First-principles data

crystal; space group; theory; result
TiSbTe4; Cm; r²SCAN+D4; magnetic moment 0.00 μB/atom
Ir2W7Er; P4/mmm; DFT (r2SCAN); volume 16.6 Å³/atom